Computed values

With EAM (force field), we obtain for Fe4Pd4Co5 (I4/m) (remark: without LO-TO splitting) a top optical phonon of 260 cm⁻¹.

Calculations on triclinic C16H12N2O8PtS4 (No. 2) (under 2 GPa pressure) with HSE06+D3(BJ) (remark: doubtful: the cell isn't fully relaxed; without LO-TO splitting) yield a top optical phonon of 3284 cm⁻¹.

With MACE-MPA-0 (machine-learned potential), we obtain for TaW4Mo5 (P4/mmm) (remark: without LO-TO splitting) a top optical phonon of 258 cm⁻¹.

With MACE-MPA-0+D3(BJ) (machine-learned potential), we obtain for trigonal Rb3ClBr2 (No. 164) (remark: without LO-TO splitting) a top optical phonon of 146 cm⁻¹.

With MACE-MPA-0+D3(BJ) (machine-learned potential), we obtain for trigonal LaSnTe3 (No. 162) (remark: without LO-TO splitting) a top optical phonon of 193 cm⁻¹.

With Stillinger-Weber (force field), we obtain for tetragonal HgZn6Te7 (No. 119) (remark: without LO-TO splitting) a top optical phonon of 277 cm⁻¹.

With rVV10, we obtain for monoclinic MgCd2Cl6 (No. 12) (remark: without LO-TO splitting) a top optical phonon of 285 cm⁻¹.

With PET-OMat-S (machine-learned potential), we obtain for monoclinic CuV2Se4 (No. 12) (remark: without LO-TO splitting) a top optical phonon of 312 cm⁻¹.

With rev-vdW-DF2, we obtain for trigonal ordered HfS0.5Se1.5 (No. 156) (remark: without LO-TO splitting) a top optical phonon of 298 cm⁻¹.

With PET-OMAD-S (machine-learned potential), we obtain for hexagonal BaIn2 (No. 191) (remark: without LO-TO splitting) a top optical phonon of 142 cm⁻¹.

With PET-OMAD-S (machine-learned potential), we obtain for tetragonal Nb2MoGa2 (No. 127) (remark: without LO-TO splitting) a top optical phonon of 320 cm⁻¹.

With SevenNet-0 (machine-learned potential), we obtain for rhombohedral V2Fe2Co3 (No. 160) (remark: without LO-TO splitting) a top optical phonon of 351 cm⁻¹.

Calculations on tetragonal Lu2MoO6 (No. 121) with PBEsol (remark: without LO-TO splitting) yield a top optical phonon of 943 cm⁻¹.

With PBEsol, we obtain for trigonal ordered Sr0.25Ba0.75Au (No. 156) (remark: without LO-TO splitting) a top optical phonon of 119 cm⁻¹.

Calculations on ZrTa5C3Ge3 (P3m1) with MACE-MPA-0 (machine-learned potential) (remark: without LO-TO splitting) yield a top optical phonon of 600 cm⁻¹.

With SevenNet-0 (machine-learned potential), we obtain for tetragonal V6MoRu (No. 123) (remark: without LO-TO splitting) a top optical phonon of 242 cm⁻¹.

With SevenNet-l3i5 (machine-learned potential), we obtain for tetragonal Mg3WAu12 (No. 123) (remark: without LO-TO splitting) a top optical phonon of 217 cm⁻¹.

With PBEsol, we obtain for trigonal Nb2TiTaC4 (No. 156) (remark: without LO-TO splitting) a top optical phonon of 681 cm⁻¹.

With rVV10, we obtain for triclinic C4H12Br6O4Ta2 (No. 2) (remark: without LO-TO splitting) a top optical phonon of 3081 cm⁻¹.

Calculations on Mo2CrTaN4 (P-3m1) with HSE12s (remark: without LO-TO splitting) yield a top optical phonon of 715 cm⁻¹.

With PBEsol, we obtain for rhombohedral Li2AgAsI6 (No. 148) (remark: without LO-TO splitting) a top optical phonon of 246 cm⁻¹.

Calculations on cubic PdCu4In (No. 216) with MACE-MPA-0 (machine-learned potential) (remark: without LO-TO splitting) yield a top optical phonon of 310 cm⁻¹.

Calculations on RbVN2 (Fd-3m) with LDA (remark: without LO-TO splitting) yield a top optical phonon of 1113 cm⁻¹.

Calculations on tetragonal Mn6In2N (No. 123) with PET-OMat-S (machine-learned potential) (remark: without LO-TO splitting) yield a top optical phonon of 520 cm⁻¹.